Simulation summary

Calculations on a Fe-for-Au substitution in cubic AuNi3O in Pm-3m, no. 221 (1/7 substitution) with r2SCAN+rVV10 yield a density of electronic states g(E) within roughly 0.4 eV on either side of the Fermi level of 0.873 states/eV per atom, a spin polarization around the Fermi energy of -24.24 %, a total magnetization of the cell of 6.314 μB and a largest local magnetic moment (spin contribution) of 3.419 μB. Calculations on monoclinic In6AuCo2Pd in Pm, no. 6 with GGA-PBEsol yield a density of electronic states g(E) within roughly 0.4 eV on either side of the Fermi level of 0.544 states/eV per atom.